Computed values

SevenNet-0 (machine-learned potential) gives NaCaAsO4 in I-4 an elastic stiffness coefficient c44 of 13.77 GPa, a polycrystalline Poisson's ratio ν (Hill average) of 0.344, a v_L (polycrystal) of 4.555 km s⁻¹, a v_t (polycrystal) of 2.223 km s⁻¹ and a Debye temperature derived from elastic moduli of 281.7 K. PET-OMat-S (machine-learned potential) gives HfCrAs2 in P-3m1 an elastic stiffness coefficient c44 of 110.9 GPa, a polycrystalline Poisson's ratio ν (Hill average) of 0.234, a v_L (polycrystal) of 4.736 km s⁻¹, a v_t (polycrystal) of 2.789 km s⁻¹ and a Debye temperature derived from elastic moduli of 348.1 K. SevenNet-l3i5 (machine-learned potential) predicts that Ti2LaSi2N in I4/mmm has an elastic stiffness coefficient c44 of 52.69 GPa and a polycrystalline Poisson's ratio ν (Hill average) of 0.361. SevenNet-0 (machine-learned potential) gives LaIr3Zn2 in P6/mmm an elastic stiffness coefficient c44 of 30.64 GPa, a polycrystalline Poisson's ratio ν (Hill average) of 0.389, a v_L (polycrystal) of 3.894 km s⁻¹, a v_t (polycrystal) of 1.660 km s⁻¹ and a Debye temperature derived from elastic moduli of 212.9 K. PET-OMAD-S (machine-learned potential) gives Al2CuAg3 in P3m1 an elastic stiffness coefficient c44 of 9.18 GPa, a polycrystalline Poisson's ratio ν (Hill average) of 0.405, a v_L (polycrystal) of 4.188 km s⁻¹, a v_t (polycrystal) of 1.673 km s⁻¹ and a Debye temperature derived from elastic moduli of 225.7 K. PET-MAD-S 1.6 (machine-learned potential) predicts that AlGa2CdBa in I-4m2 has an elastic stiffness coefficient c44 of 46.99 GPa, a polycrystalline Poisson's ratio ν (Hill average) of 0.215, a v_L (polycrystal) of 4.066 km s⁻¹, a v_t (polycrystal) of 2.450 km s⁻¹ and a Debye temperature derived from elastic moduli of 280.9 K. EAM (force field) gives Ag5Fe4 in I4/mmm an elastic stiffness coefficient c44 of 66.42 GPa, a polycrystalline Poisson's ratio ν (Hill average) of 0.334, a v_L (polycrystal) of 4.463 km s⁻¹, a v_t (polycrystal) of 2.227 km s⁻¹ and a Debye temperature derived from elastic moduli of 301.2 K. PET-OMat-S (machine-learned potential) predicts that AlIn6N7 in R3m has an elastic stiffness coefficient c44 of 51.40 GPa, a polycrystalline Poisson's ratio ν (Hill average) of 0.298, a Vickers hardness predicted by an empirical model of 8.874 GPa, a v_L (polycrystal) of 5.690 km s⁻¹, a v_t (polycrystal) of 3.051 km s⁻¹ and a Debye temperature derived from elastic moduli of 408.7 K. PET-OMat-S (machine-learned potential) gives Rh3Y2Si in R-3m an elastic stiffness coefficient c44 of 32.05 GPa, a polycrystalline Poisson's ratio ν (Hill average) of 0.323, a v_L (polycrystal) of 5.089 km s⁻¹, a v_t (polycrystal) of 2.600 km s⁻¹ and a Debye temperature derived from elastic moduli of 334.0 K. MACE-MPA-0 (machine-learned potential) predicts that CoNiIr4 in P4/mmm has an elastic stiffness coefficient c44 of 186.9 GPa, a polycrystalline Poisson's ratio ν (Hill average) of 0.278, a v_L (polycrystal) of 5.324 km s⁻¹, a v_t (polycrystal) of 2.954 km s⁻¹ and a Debye temperature derived from elastic moduli of 411.8 K. PET-OMat-S (machine-learned potential) predicts that ordered Ba0.5Ca0.5ZnSn in P-3m1 has an elastic stiffness coefficient c44 of 27.54 GPa, a polycrystalline Poisson's ratio ν (Hill average) of 0.231, a v_L (polycrystal) of 3.529 km s⁻¹, a v_t (polycrystal) of 2.087 km s⁻¹ and a Debye temperature derived from elastic moduli of 226.6 K. PET-OMat-S (machine-learned potential) gives ordered ZrPtSn0.5Si0.5 in R3m an elastic stiffness coefficient c44 of 60.86 GPa, a polycrystalline Poisson's ratio ν (Hill average) of 0.305, a v_L (polycrystal) of 4.854 km s⁻¹, a v_t (polycrystal) of 2.572 km s⁻¹ and a Debye temperature derived from elastic moduli of 312.4 K. PET-OMat-S (machine-learned potential) predicts that CuAg2GeS4 in I-4 has an elastic stiffness coefficient c44 of 21.69 GPa, a polycrystalline Poisson's ratio ν (Hill average) of 0.377, a v_L (polycrystal) of 4.248 km s⁻¹, a v_t (polycrystal) of 1.886 km s⁻¹ and a Debye temperature derived from elastic moduli of 228.9 K. MACE-MPA-0 (machine-learned potential) gives ZnZr5 in P4/mmm an elastic stiffness coefficient c44 of 53.51 GPa, a polycrystalline Poisson's ratio ν (Hill average) of 0.372, a v_L (polycrystal) of 4.342 km s⁻¹, a v_t (polycrystal) of 1.958 km s⁻¹ and a Debye temperature derived from elastic moduli of 235.3 K. PET-MAD-S 1.6 (machine-learned potential) gives LiNaS in P42/mmc an elastic stiffness coefficient c44 of 8.54 GPa, a polycrystalline Poisson's ratio ν (Hill average) of 0.308, a v_L (polycrystal) of 5.668 km s⁻¹, a v_t (polycrystal) of 2.983 km s⁻¹ and a Debye temperature derived from elastic moduli of 368.3 K. HISS predicts that RhSn2 in Fm-3m has an elastic stiffness coefficient c44 of 31.97 GPa, a polycrystalline Poisson's ratio ν (Hill average) of 0.375, a v_L (polycrystal) of 4.325 km s⁻¹, a v_t (polycrystal) of 1.935 km s⁻¹ and a Debye temperature derived from elastic moduli of 236.7 K.